Calculated properties

Ti₃Sb (1 0 1) surface [I4/mcm, tetragonal], 7.0 Å thin film by DFT (PBEsol) → surface energy 1.70 J/m²
Ti₄TaN₄ (1 0 0) surface [I4/m, tetragonal], 6.6 Å thin film by r2SCAN meta-GGA → surface energy 2.46 J/m²
WSi₂C₃ (0 1 0) surface [Imm2, orthorhombic], 4.8 Å thin film by SevenNet-0 (machine-learned potential) → surface energy 1.77 J/m²
SrMg₅In₆ (0 1 0) surface [Cmmm, orthorhombic], 7.1 Å thin film by r2SCAN meta-GGA → surface energy 0.73 J/m²